DFT results

## hexagonal Zn3Zr5 in P6_3/mcm, hexagonal
GGA-PBE results
ΔHf: -0.17 eV per atom